Calculated properties

α-potassium hydrogen fluoride (I4/mcm), +1.5% strain along the [100] axis, no transverse cell relaxation by HSE06@PBE -> calculated smallest valence-to-conduction band gap at the same k-point 9.059 eV
BaSrTi2O6 (Fm-3m) by GGA-PBE (remark: doubtful) -> hole effective mass m_h* harmonically averaged over directions 1.115 m_0
cubic ZnBa2SO6 (Fm-3m) by LDA -> V/N 11.5 A^3/atom
rhombohedral zirconium(I) fluoride (R-3m) by PBE+D3(BJ) -> mean magnitude of the group velocity on the Fermi surface 2.434 10⁵ m/s, directionally averaged bare plasma frequency 1.508 eV, in-plane Drude plasma frequency 1.782 eV, free-carrier plasma energy in the c direction 0.688 eV, product of resistivity and electron mean free path, averaged over directions 56.84 10⁻¹⁶ Ω m², resistivity–mean free path product in the basal plane 43.60 10⁻¹⁶ Ω m²
IrAgCd4Al2 (R3m), at 10 GPa by GGA-PBE -> calculated band gap 0.00 eV
hexagonal MgPbSe2 (P-6m2) by PBE+D3(BJ) -> crystallographic density D_x 4.943 g/cc, average distance from each atom to its closest neighbor 2.650 Å, lattice constant a 4.245 Å, cell length c 16.77 Å, Mg-site bond length averaged over the 3 nearest neighbours 2.488 Å
Pb2SbVO6 (Pmm2), -1% uniaxial strain along [010] by GGA-PBEsol -> lattice constant a 4.060 Å, lattice parameter b 7.902 Å, cell length c 4.115 Å, crystallographic density D_x 8.593 g/cc, average distance from each atom to its closest neighbor 2.035 Å, shortest center-to-vertex distance in the O coordination polyhedron 1.753 Å
vacancy-ordered double perovskite cesium hexachlorostannate(IV) (Fm-3m), (001) plane strained biaxially by +0.75% by HSE06@PBE -> calculated smallest valence-to-conduction band gap at the same k-point 4.026 eV; vs lab value: unstrained Cs2SnCl6 (vacancy-ordered double perovskite, Fm-3m): band gap 3.9 eV
cubic indium metal (Fm-3m) by r²SCAN -> near-Fermi-level density of states (DOS, window half-width ≈ 0.2 eV) 0.435 states/eV per atom, mean magnitude of the group velocity on the Fermi surface 15.12 10⁵ m/s, polycrystalline shear modulus in the Voigt-Reuss-Hill approximation 3.64 GPa, modulus of elasticity (Hill average) 10.62 GPa, structural energy difference ΔE relative to the bcc phase -19.03 meV per atom, ν (Hill average) 0.460; vs lab value: In (A6, I4/mmm): shear modulus 3.68 GPa; In (tetragonal): Poisson's ratio 0.45 (polycrystal, derived from measured elastic moduli); In (tetragonal, I4/mmm): Young's modulus 10.79 GPa
rhombohedral GaInY3N5 (R3m) by r²SCAN+rVV10 -> V/N 13.1 A^3/atom
In3TlSb2Bi2 (Cm) by PET-OMat-S (machine-learned potential) (remark: without LO-TO splitting) -> highest-frequency Γ mode without LO–TO splitting 154 1/cm
Pt2InP (Pmn21), +1% uniaxial strain along [001] by PET-OMAD-S (machine-learned potential) -> strain energy E_s 0.647 meV per atom, σ (uniaxial, tension positive) 1.271 GPa
TiWAl2Co2 (Imm2) by GGA-PBE -> calculated band gap 0.00 eV
Ca4Al2TaNbO12 (I4/mmm) by GGA-PBE -> formation energy per atom -2.94 eV per atom
rhombohedral SnSi7 (R3), in the GeSi7 lattice by GGA-PBE -> near-Fermi-level density of states (DOS, window half-width ≈ 0.2 eV) 0.128 states/eV per atom
rhombohedral AlScLa2O6 (R-3) by SevenNet-l3i5 (machine-learned potential) -> formation energy per atom -3.40 eV per atom
orthorhombic ReW3S8 (Pmm2), uniaxially strained by -2.4% along [001] by r²SCAN+D3(BJ)-ATM -> calculated band gap 0.00 eV
monoclinic B2NAs (Cm) by GGA-PBE -> near-Fermi-level density of states (DOS, window half-width ≈ 0.2 eV) 0.203 states/eV per atom, mean magnitude of the group velocity on the Fermi surface 4.961 10⁵ m/s
Tl3ClBr2 (P-6m2), +1.12% shear strain between [0001] and [1-100] by MACE-MPA-0 (machine-learned potential) -> strain energy E_s 0.135 meV per atom, shear stress component 0.103 GPa
cubic tungstic oxide, (110) plane strained biaxially by +0.75% by rVV10 (remark: doubtful) -> hole effective mass m_h* harmonically averaged over directions 1.765 m_0
tetragonal hafnium titanate (I-4m2), (001) plane strained biaxially by +2.4% by LDA -> average electron effective mass 0.72 m_0
tetragonal NiPdGe (P4/nmm) by BLYP -> near-Fermi-level density of states (DOS, window half-width ≈ 0.2 eV) 0.168 states/eV per atom
Fe2Pt3MnNi2 (Pmm2) by SCAN (remark: not the ground state) -> net magnetic moment μ 1.66 μB per atom
tetragonal SnZrSr2O6 (I4/m) by GGA-PBEsol -> average electron effective mass 0.52 m_0